Simulation summary

Task: estimate the r²SCAN result for a statistically disordered mixed crystal of Sb0.125Ga1.875O3 [C2/m, no. 12].
Answer: alloy mixing energy E_mix 37.9 meV per atom, symmetric Margules parameter W 1.616 eV per shared site, mass per unit volume 5.93 g cm⁻³ and (V − V_Vegard)/V_Vegard 0.3 %

Q: What does r²SCAN give for a statistically disordered mixed crystal of Dy0.25Sc0.75AlO3 [Pnma, no. 62]?
A: The alloy mixing energy E_mix is 13.2 meV per atom, the symmetric Margules parameter W is 0.352 eV per shared site, the mass per unit volume is 5.21 g cm⁻³ and the (V − V_Vegard)/V_Vegard is 0.3 %.

Task: estimate the r²SCAN result for a random alloy of ZrO1.938Te0.062 [P21/c] (remark: The cell didn't keep the structure that is given, since its atoms moved up to 0.9 Å from their sites, so its values are those of a distorted form).
Answer: alloy mixing energy E_mix 105.7 meV per atom, symmetric Margules parameter W 5.236 eV per shared site, mass per unit volume 5.79 g cm⁻³ and (V − V_Vegard)/V_Vegard 2.0 %

Task: estimate the r2SCAN+U result for a random alloy of Gd0.25Ca0.75TiO3 [Pnma].
Answer: alloy mixing energy E_mix -4.0 meV per atom, symmetric Margules parameter W -0.108 eV per shared site, net spin magnetization 0.30 μB per atom, mass per unit volume 4.84 g cm⁻³ and (V − V_Vegard)/V_Vegard -0.1 %

Task: estimate the r²SCAN result for a statistically disordered mixed crystal of Ti3Al0.75Ge0.25C2 [P6_3/mmc, no. 194].
Answer: alloy mixing energy E_mix -3.6 meV per atom, symmetric Margules parameter W -0.115 eV per shared site, mass per unit volume 4.54 g cm⁻³ and (V − V_Vegard)/V_Vegard -0.1 %

Q: What does r2SCAN+U give for a random alloy of ZnVCrO4 [I41/a]?
A: The alloy mixing energy E_mix is 5.3 meV per atom, the symmetric Margules parameter W is 0.074 eV per shared site, the net spin magnetization is 0.00 μB per atom, the mass per unit volume is 5.26 g cm⁻³ and the (V − V_Vegard)/V_Vegard is 0.1 %.

Q: What does r2SCAN+U give for a statistically disordered mixed crystal of Fe0.5Ni1.5GeO4 [Fd-3m, no. 227]?
A: The alloy mixing energy E_mix is 2.9 meV per atom, the symmetric Margules parameter W is 0.054 eV per shared site, the net spin magnetization is 0.00 μB per atom, the mass per unit volume is 5.89 g cm⁻³ and the (V − V_Vegard)/V_Vegard is 0.0 %.

Q: What does r²SCAN give for a statistically disordered mixed crystal of Pd0.5Pt0.5Ge [Pnma, no. 62]?
A: The alloy mixing energy E_mix is -11.5 meV per atom, the symmetric Margules parameter W is -0.092 eV per shared site, the mass per unit volume is 11.39 g cm⁻³ and the (V − V_Vegard)/V_Vegard is 0.0 %.

Q: What does r²SCAN give for a statistically disordered mixed crystal of Ag0.25Ru0.75 [P6_3/mmc, no. 194]?
A: The alloy mixing energy E_mix is 369.8 meV per atom, the symmetric Margules parameter W is 1.972 eV per shared site, the mass per unit volume is 11.9 g cm⁻³ and the (V − V_Vegard)/V_Vegard is -0.4 %.

Q: What does r²SCAN give for a random alloy of Ca2Ge0.375Si0.625O4 [Pnma]?
A: The alloy mixing energy E_mix is 1.6 meV per atom, the symmetric Margules parameter W is 0.047 eV per shared site, the mass per unit volume is 3.21 g cm⁻³ and the (V − V_Vegard)/V_Vegard is 0.0 %.

Q: What does r²SCAN give for a statistically disordered mixed crystal of MnGa0.75Al0.25 [P4/mmm, no. 123]?
A: The alloy mixing energy E_mix is -1.5 meV per atom, the symmetric Margules parameter W is -0.016 eV per shared site, the net spin magnetization is 0.00 μB per atom, the mass per unit volume is 6.73 g cm⁻³ and the (V − V_Vegard)/V_Vegard is 0.0 %.

Q: What does r²SCAN give for a statistically disordered mixed crystal of BaSn0.619Zr0.381O3 [Pm-3m, no. 221]?
A: The alloy mixing energy E_mix is -14.8 meV per atom, the symmetric Margules parameter W is -0.313 eV per shared site, the mass per unit volume is 6.78 g cm⁻³ and the (V − V_Vegard)/V_Vegard is 0.0 %.

Task: estimate the r2SCAN+rVV10 result for a statistically disordered mixed crystal of CdS0.743Te0.257 [F-43m, no. 216].
Answer: alloy mixing energy E_mix 21.0 meV per atom, symmetric Margules parameter W 0.220 eV per shared site, mass per unit volume 5.16 g cm⁻³ and (V − V_Vegard)/V_Vegard -0.5 %

Task: estimate the r²SCAN result for a statistically disordered mixed crystal of ZrV0.5Zn1.5 [Fd-3m, no. 227].
Answer: alloy mixing energy E_mix 25.4 meV per atom, symmetric Margules parameter W 0.203 eV per shared site, mass per unit volume 7.07 g cm⁻³ and (V − V_Vegard)/V_Vegard 0.3 %

Q: What does r2SCAN+rVV10 give for a random alloy of Cd0.257Zn0.743Se [F-43m]?
A: The alloy mixing energy E_mix is 9.9 meV per atom, the symmetric Margules parameter W is 0.104 eV per shared site, the mass per unit volume is 5.45 g cm⁻³ and the (V − V_Vegard)/V_Vegard is -0.2 %.

Task: estimate the r²SCAN result for a random alloy of NbV0.5P0.5O5 [Pnma].
Answer: alloy mixing energy E_mix 6.5 meV per atom, symmetric Margules parameter W 0.181 eV per shared site, mass per unit volume 3.34 g cm⁻³ and (V − V_Vegard)/V_Vegard -2.4 %

Task: estimate the r²SCAN result for a random alloy of Zr0.486Po0.514O2 [Fm-3m] (remark: The cell didn't keep the structure that is given, since its atoms moved up to 0.9 Å from their sites, so its values are those of a distorted form).
Answer: alloy mixing energy E_mix -1.8 meV per atom, symmetric Margules parameter W -0.021 eV per shared site, mass per unit volume 7.86 g cm⁻³ and (V − V_Vegard)/V_Vegard 5.7 %

Task: estimate the r2SCAN+rVV10 result for a random alloy of Bi1.833Eu0.167Te3 [R-3m].
Answer: alloy mixing energy E_mix -1.8 meV per atom, symmetric Margules parameter W -0.058 eV per shared site, mass per unit volume 7.51 g cm⁻³ and (V − V_Vegard)/V_Vegard -0.4 %

Task: estimate the r²SCAN result for a random alloy of Ti2Ga0.25Sn0.75C [P63/mmc].
Answer: alloy mixing energy E_mix -13.5 meV per atom, symmetric Margules parameter W -0.289 eV per shared site, mass per unit volume 6.11 g cm⁻³ and (V − V_Vegard)/V_Vegard -0.1 %

Q: What does r2SCAN+rVV10 give for a statistically disordered mixed crystal of SnTe0.1Se0.9 [Pnma, no. 62]?
A: The alloy mixing energy E_mix is 4.9 meV per atom, the symmetric Margules parameter W is 0.108 eV per shared site, the mass per unit volume is 6.06 g cm⁻³ and the (V − V_Vegard)/V_Vegard is 0.3 %.

Q: What does r2SCAN+U give for a statistically disordered mixed crystal of La0.25Y0.75CoO3 [Pnma, no. 62]?
A: The alloy mixing energy E_mix is 30.3 meV per atom, the symmetric Margules parameter W is 0.807 eV per shared site, the net spin magnetization is 0.00 μB per atom, the mass per unit volume is 6.12 g cm⁻³ and the (V − V_Vegard)/V_Vegard is 6.1 %.

Task: estimate the r²SCAN result for a statistically disordered mixed crystal of Al3NiC3 [R-3m, no. 166].
Answer: alloy mixing energy E_mix 147.8 meV per atom, symmetric Margules parameter W 1.379 eV per shared site, net spin magnetization 0.06 μB per atom, mass per unit volume 3.74 g cm⁻³ and (V − V_Vegard)/V_Vegard 1.3 %

Q: What does r²SCAN give for a statistically disordered mixed crystal of Ni21Sn2P1.333B4.667 [Fm-3m, no. 225]?
A: The alloy mixing energy E_mix is 8.6 meV per atom, the symmetric Margules parameter W is 0.240 eV per shared site, the net spin magnetization is 0.04 μB per atom, the mass per unit volume is 8.70 g cm⁻³ and the (V − V_Vegard)/V_Vegard is 0.1 %.

Task: estimate the r2SCAN+rVV10 result for a statistically disordered mixed crystal of W0.048Pt0.952Se2 [P-3m1, no. 164].
Answer: alloy mixing energy E_mix 20.2 meV per atom, symmetric Margules parameter W 1.339 eV per shared site, mass per unit volume 9.13 g cm⁻³ and (V − V_Vegard)/V_Vegard 1.0 %

Q: What does r2SCAN+rVV10 give for a statistically disordered mixed crystal of CuAlSe1.792Te0.208 [I-42d, no. 122]?
A: The alloy mixing energy E_mix is 8.3 meV per atom, the symmetric Margules parameter W is 0.178 eV per shared site, the mass per unit volume is 4.90 g cm⁻³ and the (V − V_Vegard)/V_Vegard is 0.0 %.

Q: What does r²SCAN give for a random alloy of Fe0.75Mn0.25Al6 [Cmcm]?
A: The alloy mixing energy E_mix is -1.3 meV per atom, the symmetric Margules parameter W is -0.048 eV per shared site, the net spin magnetization is 0.00 μB per atom, the mass per unit volume is 3.50 g cm⁻³ and the (V − V_Vegard)/V_Vegard is -0.3 %.

Q: What does r²SCAN give for a random alloy of ZrFe0.25Co0.75Si [Pnma]?
A: The alloy mixing energy E_mix is 19.4 meV per atom, the symmetric Margules parameter W is 0.310 eV per shared site, the net spin magnetization is 0.25 μB per atom, the mass per unit volume is 6.60 g cm⁻³ and the (V − V_Vegard)/V_Vegard is -0.5 %.

Task: estimate the r²SCAN result for a statistically disordered mixed crystal of Al0.633In0.367N [P6_3mc, no. 186].
Answer: alloy mixing energy E_mix 65.6 meV per atom, symmetric Margules parameter W 0.565 eV per shared site, mass per unit volume 5.01 g cm⁻³ and (V − V_Vegard)/V_Vegard -0.2 %

Q: What does r²SCAN give for a statistically disordered mixed crystal of Y0.875Gd0.125TaO4 [C2/c, no. 15]?
A: The alloy mixing energy E_mix is 0.3 meV per atom, the symmetric Margules parameter W is 0.019 eV per shared site, the mass per unit volume is 7.70 g cm⁻³ and the (V − V_Vegard)/V_Vegard is 0.0 %.

Q: What does r²SCAN give for a statistically disordered mixed crystal of Ni0.267Nb0.733B [Cmcm, no. 63]?
A: The alloy mixing energy E_mix is 145.8 meV per atom, the symmetric Margules parameter W is 1.491 eV per shared site, the mass per unit volume is 7.31 g cm⁻³ and the (V − V_Vegard)/V_Vegard is 3.3 %.

Task: estimate the r2SCAN+U result for a statistically disordered mixed crystal of Ge0.062Ni0.938O [Fm-3m, no. 225].
Answer: alloy mixing energy E_mix 21.4 meV per atom, symmetric Margules parameter W 0.731 eV per shared site, mass per unit volume 6.68 g cm⁻³ and (V − V_Vegard)/V_Vegard 0.3 %

Task: estimate the r²SCAN result for a statistically disordered mixed crystal of Cu2HgGe0.6Sn0.4S4 [I-42m, no. 121].
Answer: alloy mixing energy E_mix 2.7 meV per atom, symmetric Margules parameter W 0.092 eV per shared site, mass per unit volume 5.55 g cm⁻³ and (V − V_Vegard)/V_Vegard 0.0 %